PBEsol predicts that the Ti-Nb compound TiNb15 in Pm-3m has a computed energy gap of 0.00 eV.
r²SCAN predicts that W3Mo4 in Fmm2 (at 2 GPa) has a maximum distance from Mo to its first-shell neighbors of 2.736 Å and a volume change of -0.670 %.
r²SCAN gives δ-WC (+2.4% uniaxial strain along [1-100], other dimensions held) a DOS within ~0.2 eV of EF of 0.137 states/eV per atom, an E_strained − E_unstrained of 13.14 meV/atom and an axial stress under uniaxial loading (tensile positive) of 16.48 GPa.
HSE06 predicts that Nb2TaVGe2 in Immm has a ΘD (elastic) of 381.9 K.
HSE06 predicts that the Mn-Pd compound MnPd8 in I4/mmm (spins alternating (110) planes) has a net spin moment of 0.00 μ_B/atom.
HSE06 gives ZnFeCr3AlSe8 in R3m (remark: not the ground state) a net spin moment of 0.93 μ_B/atom.
MACE-MPA-0 (machine-learned potential) predicts that the Sc-Co-Pb compound Sc2CoPb in P4/mmm has a volume per atom of 19.8 Å³/atom.
PBEsol gives the Mg-Zn-Sn-Al compound MgZnSnAl2 in I4mm a computed energy gap of 0.00 eV.
WC predicts that Lu2Cu2SrPbS6 in Amm2 has a computed lowest direct band-gap energy E_dir of 1.598 eV.
PBEsol predicts that the Nb-Ru-Zn compound Nb8Ru3Zn in P4/mmm has a volume per atom of 16.2 Å³/atom.
r²SCAN+D3(BJ) gives WPtS2Se2 in Pm a DOS within ~0.2 eV of EF of 0.573 states/eV per atom.
HSE06 gives the Ni-Co-Ag compound NiCo6Ag in P4/mmm (at 9 GPa) a DOS within ~0.2 eV of EF of 0.362 states/eV per atom, a DOS spin polarization near EF of -49.19 % and a maximum atom-resolved spin moment of 2.128 μ_B.
HSE06 gives Al4SnSiS2 in I-4 a computed energy gap of 1.35 eV.
WC predicts that Bi2VAlO6 (bismuth vanadium aluminum oxide) in P4/mmm has a DOS within ~0.2 eV of EF of 0.311 states/eV per atom, a DOS spin polarization near EF of 66.46 % and a maximum atom-resolved spin moment of 1.436 μ_B.
r²SCAN gives PdCu4In3 in P3m1 a DOS within ~0.2 eV of EF of 0.363 states/eV per atom.
optB86b-vdW gives CH2ClI in Pna2_1 an electron effective mass of 1.36 m0.
SevenNet-0 (machine-learned potential) predicts that BaZrN2 in R-3m (remark: without LO-TO splitting) has a maximum zone-center phonon frequency (no LO-TO splitting) of 604 cm⁻¹.
r²SCAN predicts that In2Ga2N3As in Pm has a DOS within ~0.2 eV of EF of 0.101 states/eV per atom.
SevenNet-0 (machine-learned potential) predicts that SrB2PtO6 in R-3 has a polycrystalline shear modulus in the Voigt-Reuss-Hill approximation of 41.76 GPa, a VRH-averaged elastic modulus E of 110.7 GPa, a c11 of 209.5 GPa, a c12 of 85.83 GPa, a c13 of 73.67 GPa and a c33 of 115.2 GPa.
r²SCAN predicts that Co4Ga3Ge (cobalt gallium germanide) in R-3m has a net spin moment of 0.29 μ_B/atom.
HISS predicts that the Er-Zr-Co compound ErZrCo2 in Fm-3m (+3% biaxial strain in the (110) plane) has a DOS within ~0.2 eV of EF of 0.365 states/eV per atom, a DOS spin polarization near EF of 33.94 % and a maximum atom-resolved spin moment of 2.740 μ_B.
rMS-RPBEl predicts that Y2SeO6 in I-42m has a computed lowest direct band-gap energy E_dir of 4.152 eV.
SCAN0 predicts that CO2 in Pbcn (at 1.5 GPa) has a computed energy gap of 9.49 eV.
PBEsol predicts that Co2CuPtIr2Si6 in Pm (remark: doubtful: the cells may differ in a second way, such as a distortion that only some of them made, so their differences needn't come from the stated change) has a ΔHf of -0.41 eV/atom.